DFT results

FrAuSe [Cmcm], neutral Au interstitial, 24-atom cell
functional: DFT (r2SCAN)
max. displacement of host atoms: 0.548 Å

Ba2TaAs3 [Cmcm]
functional: DFT (r2SCAN)
unit cell dimension a: 12.97 Å
b-axis length: 9.179 Å
lattice constant c: 5.783 Å